Calculated properties

- hydroxylated monoclinic ZrO2(-111), with 4.5 bridging OH per nm², surface O atom (bonded to Zr, and to Hf of the adsorbate; 0.6 Å above the adsorbate-free surface's top heavy atom) beside the adsorbed product of the step O-H* + O-Hf(NEtMe)3* → (O)2Hf(NEtMe)2* + HNEtMe (earlier: Hf(NEtMe)4 binds at O-H and loses NEtMe as HNEtMe), coverage 0.75 per nm²: r²SCAN+rVV10 (remark: the product may have lower forms) O-Zr bond distance 2.02 Å, r(O_surf–Hf_ads) 1.93 Å